[HSE06 on r²SCAN geometries] InGaZnO₄ (R3m) containing 1.4×10²¹ cm⁻³ of Sc_Ga defects (11.1% of Ga sites), crystalline, separate Ga and Zn layers, periodic dopants (q = 0), undoped r2SCAN cell, w/o SOC (remark: this method missed its lab check): computed change in the band gap on doping (between the host-like band edges) = 0.124 eV
[r²SCAN] GaSb (space group F-43m) doped with 2.7×10²⁰ cm⁻³ C occupying 1.56% of the Sb sublattice, ordered doping with neutral centers, lattice parameters constrained to undoped r2SCAN+rVV10 values, excluding spin-orbit coupling (remark: the same calculation in HSE06 missed its lab check): computed change in the band gap on doping (between the host-like band edges) = -0.105 eV
[TASK on r²SCAN+rVV10 geometries] 2H-phase MoSe₂ (P63/mmc) with 4.17% Os-for-Mo substitution (dopant concentration 6.7×10²⁰ cm⁻³), bulk layered crystal, periodic neutral dopants, undoped r2SCAN+rVV10 lattice, site symmetry mm2, no SOC (remark: not checked against measurements; another form is close in energy, and other methods may prefer it; other states lie between the host-like edges): computed change in the band gap on doping (between the host-like band edges) = 0.069 eV
[TASK on r²SCAN+rVV10 geometries] 2H-WS2 (P63/mmc) with Sb on 1% of the S sites (3.7×10²⁰ cm⁻³), bulk layered crystal, periodic array of neutral dopants, at the undoped r2SCAN+rVV10 lattice, no spin-orbit coupling (remark: the same calculation in HSE06 missed its lab check): computed change in the band gap on doping (between the host-like band edges) = -0.047 eV